DFT results

ordered GaAs0.5Sb0.5 (space group R3m), +1.5% [0001] uniaxial strain by CHGNet 0.3.0 (machine-learned potential) → energy relative to the unstrained cell 0.567 meV/atom, uniaxial stress, positive in tension 0.450 GPa